Calculated properties

Task: estimate the r2SCAN result for chlorine displaced off-center from the aluminum lattice site in ScAl (#221).
Answer: relaxation volume in a 216-site supercell 12.5 Å³, distance from the point-defect atom to the closest aluminum atom 2.43 Å, Cl defect-atom offset from the site center, Δr 1.22 Å and net atomic charge of the Cl defect atom from Bader analysis -1.16 e

Task: estimate the transition-state theory on r2SCAN+rVV10 result for the reaction O-H* + MoOCl4 → O-MoOCl3* + HCl at a full inhibitor layer of butylphosphonic acid (bound by BuPO3H2 + OH* → PC4H10O3* + H2O; 5.4 per nm²), less one molecule per cell, on amorphous Al2O3 with 7.2 OH/nm² (1.11 nm² supercell, gas pressure 10 Pa) (remark: not checked against measurements; from a constrained structure, not a true saddle; one patch of a glass that a learned potential made; the reference layer relaxed to a lower form; the slab has a lower form; the true top may be higher; with estimated vibrations).
Answer: log10 of net reaction events per site per second at 250 °C, disregarding competing reactions -8.1, log10 of net reaction events per site per second at 400 °C, disregarding competing reactions -6.4 and log10 of net reaction events per site per second at 550 °C, disregarding competing reactions -5.3

Task: estimate the RPBE//rev-vdW-DF2 result for the reaction Si2H6* → 2 SiH3* on Si/Ti-terminated C54-TiSi2(131) (axes a < b < c) (remark: not checked against measurements).
Answer: reaction energy with each species adsorbed separately -1.27 eV

Q: What does PBEsol ΔSCF on r2SCAN+rVV10 geometries give for a surface Si atom (bonded to O and 2 Si, and to C of the adsorbate; 1.4 Å below the adsorbate-free surface's top heavy atom) beside reacted C2H4 (inserted into a surface Si-Si bond) on Si(100)-(2×1) with every dimer capped by one OH and one H, the OH groups aligned on one side of the row (adsorbate coverage of 0.85 per nm²) (remark: other products may be lower)?
A: The BE(Si 2p3/2) relative to E_vac of the surface prior to adsorption (single-line experimental calibration) is 104.68 eV and the silicon 2p3/2 core-electron binding energy shift (ΔCEBE) from the same level in the substrate is 0.97 eV.

Q: What does r2SCAN+rVV10 give for a pseudomorphic Ir film on Ru(0001) (2 atomic layers thick)?
A: The work function Φ is 5.58 eV, the minimum interatomic distance between the first monolayer and substrate Ru is 2.66 Å, the Bader charge per atom in the first layer is -0.04 e, the layer-resolved Hirshfeld spin moment per atom of the top layer, absolute value is 0.00 Bohr magnetons and the surface d-band center vs. EF, top layer is -2.29 eV.

Q: What does PBE0-D3(BJ) give for the gas-phase reaction Sn(iBu)4 → SnH(iBu)3 + Me2C=CH2 (remark: not checked against measurements)?
A: The one-step activation enthalpy at 298 K is 282.2 kJ/mol and the single-step entropy of activation, ΔS‡, at 298 K and 1 bar is -6 J/(mol K).

Q: What does PBE0-D3(BJ)//ωB97X-D3(BJ) give for the gas-phase dissociative electron attachment e⁻ + Ir(allyl)(CO) → Ir(CO) + allyl⁻ (remark: not checked against measurements)?
A: The reaction threshold energy from thermochemistry at 0 K is 2.55 eV.

Q: What does non-spin-polarized r2SCAN+rVV10//rev-vdW-DF2 in VASP give for the dissociation of adsorbed Al(CH3)2F to adsorbed Al(CH3)F and CH3 on IrAl(110) (remark: the same calculation in rev-vdW-DF2 missed its lab check; these minima needn't be the lowest)?
A: The forward activation energy from the local minimum immediately preceding the transition state is 0.183 eV and the ETS − E(local minimum just after the TS) is 0.292 eV.

Q: What does r2SCAN give for Si on the W site (Si_W) in W5Si3 (#140) (16-fold site with m.. symmetry)?
A: The relaxation volume in a 128-site supercell is 0.3 Å³ and the net atomic charge of antisite Si from Bader analysis is -0.07 e.

Q: What does r2SCAN+rVV10//rev-vdW-DF2 give for COH(ads) → OH(ads) + C(ads) on Co(0001) (remark: not checked against measurements)?
A: The reaction energy with each species adsorbed separately is -0.16 eV.

Q: What does scalar-relativistic r2SCAN give for an isolated neutral B–Ne atom pair (lowest state found, repulsive part of V(R), classical collision of moving Ne with stationary B, lab-frame projectile energy) (remark: not checked against measurements)?
A: The nuclear stopping cross-section Sn(E) at E = 287 eV is 166 eV Å², the nuclear stopping cross-section Sn(E) at E = 860 eV is 262 eV Å², the nuclear stopping cross-section Sn(E) at E = 2867 eV is 320 eV Å² and the nuclear stopping cross-section Sn(E) at E = 8600 eV is 310 eV Å².

Task: estimate the DD-PBE0 result for O_i in amorphous InGaZnO4 generated with a cooling rate of 3 K/ps (site relaxing to an O–O peroxide dimer in the 0 charge state, with neighbors Ga at 1.92 Å and In at 2.22 Å on one end, Ga at 1.94 Å and In at 2.14 Å on the other) (remark: a learned potential made the glass; not checked against measurements, and a related check on crystals missed; a single hole may be bound too weakly; one site in one model).
Answer: (-1/0) CTL below the CBM 0.67 eV, (-2/-1) CTL below the CBM 1.38 eV, (-1/0) CTL above the VBM 2.84 eV and (-2/-1) CTL above the VBM 2.13 eV

Task: estimate the RPBE ΔSCF on r2SCAN+rVV10 geometries result for a C atom (in C3H5O2; bonded to 3 H and C) of reacted EtCOOH (split into C3H5O2 (on Ta) and H (on Ta)) on distorted, bare (100) slab of cubic TaN (adsorbate coverage of 0.65 per nm²) (remark: its lab check passed, but had no case like this; the thin slab distorts; the surface is metastable, as it has a lower form; the slab is probably too thin, so it may be 0.4 eV off; other products may be lower; the hole is probably overscreened in this small cell; a charge-transfer final state, so the main line may lie higher).
Answer: Fermi-referenced C 1s XPS binding energy calibrated to a single measured peak 286.22 eV

Task: estimate the r2SCAN result for W impurity at the Sigma 3 (112) symmetric tilt boundary about [1-10] in bcc Mo (solute coverage of one atom per 0.73 nm²) (remark: this method missed its lab check).
Answer: ΔE_seg for the most stable segregation site, bulk Mo substitutional reference (negative = attractive) 0.01 eV

Q: What does HSE06 on r2SCAN+rVV10 geometries give for polar orthorhombic HfO2 (space group Pca2_1) with 6.25% of the cations replaced by Sc and 3.12% of the anions replaced by F (stress-free, one Hf30Sc2O62F2 SQS, homogeneous ferroelectric reversal along the tetragonal-mediated path)?
A: The computed energy gap (at the transition state) is 6.3 eV.

Task: estimate the ωB97M-V//PBE0-D3(BJ) result for the gas-phase reaction GaMe2(Me-amd) → GaMe2 + Me-amd (Me-amd: N,N'-dimethylacetamidinato) (remark: not checked against measurements; unsure, as CCSD(T) disagrees).
Answer: bond dissociation enthalpy at 298 K 401.8 kJ/mol, ΔrG (298 K, 1 bar) 347 kJ/mol, ΔrG (500 K, 1 bar) 307 kJ/mol and ΔrG (700 K, 1 bar) 267 kJ/mol